La2AlSi(100) surface (P2_1/m), 11.7 Å thick film by r²SCAN+D4 → surface energy 1.22 J m⁻²
Rb2CuAuCl6 (I4/mmm) by DFT-PBEsol → electron effective mass m* 0.20 m_e